Compound  Space group  Case  Method  Maximum PF/τ at 300 K with a Seebeck coefficient of at least 100 μV/K in magnitude [×10¹⁰ W/(m K² s)]  Maximum PF/τ at 600 K with a Seebeck coefficient of at least 100 μV/K in magnitude [×10¹⁰ W/(m K² s)]
monoclinic In2Te2Se  Cc  n-type carriers  r2SCAN with spin–orbit coupling  1.5  34